Computed values

With r²SCAN, we obtain for Fe on Pt's site at the intrinsic stacking fault on (111) in Pt [Fm-3m] (remark: this method probably overstates the magnetism) a μ(Fe) at the nearest site to the fault plane of 3.52 μ_B and a local magnetic moment on Fe in the bulk-like region away from the fault of 3.51 μ_B.
With r²SCAN (VASP), we obtain for Fe interstitial at the (111) ISF in germanium (Ge) [Fd-3m] (defect charge of 0) a Fe magnetic moment at the lowest-energy site in the fault of 1.97 μ_B and a local magnetic moment on Fe in the bulk-like region away from the fault of 2.24 μ_B.
With r²SCAN, we obtain for Fe_In at the (0001) I2 stacking fault in indium nitride (InN) [P63mc] (defect charge of 0) a μ(Fe) at the nearest site to the fault plane of 3.90 μ_B and a local magnetic moment on Fe in the bulk-like region away from the fault of 3.91 μ_B.
With RPBE on r²SCAN geometries, we obtain for the Fe_Cu defect in copper dialuminide (CuAl2) [I4/mcm] a local magnetic moment on Fe of 0.0 μ_B.